Calculated properties

Within HSE06, Pb5MgSe3S3 (space group P4/mmm) is found to have a ΔE_f of -0.68 eV atom⁻¹.
MoTiSnS6 (space group P3m1) was studied in rev-vdW-DF2, where its ΔE_f equals -0.85 eV atom⁻¹.
Within PBEsol, Ta6GaSi (space group P-6m2) is found to have a ΔE_f of -0.07 eV atom⁻¹.
Pd2CuIn (space group P4/mmm) was studied in RPA@r²SCAN, where its ΔE_f equals -0.48 eV atom⁻¹.
Cu2Ge (space group P4/nmm) was studied in TM (remark: doubtful: it includes the strain energy of another functional's geometry), where its ΔE_f equals 0.01 eV atom⁻¹.
Cs2SnF2Br4 (space group C2/m) was studied in r2SCAN, where its ΔE_f equals -2.02 eV atom⁻¹.
P3Se2S2 (space group C2/m) was studied in r2SCAN, where its ΔE_f equals 0.21 eV atom⁻¹.
Within HSE06, Hf3V4N7 (space group C2/m) is found to have a ΔE_f of -1.39 eV atom⁻¹.
FeCoPt2 (space group Pmmm) was studied in SevenNet-l3i5 (machine-learned potential), where its ΔE_f equals -0.15 eV atom⁻¹.
Ca2TiO4 (space group I4/mmm) was studied in PBEsol, where its ΔE_f equals -3.18 eV atom⁻¹.
CuBiSb (space group I4mm) was studied in HSE06+D3(BJ) (remark: doubtful: it includes the strain energy of another functional's geometry), where its ΔE_f equals 0.20 eV atom⁻¹.
Sc2Rh4Cu2B (space group I4/mmm) was studied in LDA (remark: doubtful: it includes the strain energy of another functional's geometry), where its ΔE_f equals -0.70 eV atom⁻¹.